First-principles data

Calculations on Ta₆V₆PdPt₃ (space group R3, No. 146) with MACE-MPA-0 (machine-learned potential) yield a bulk elastic modulus of 230 GPa.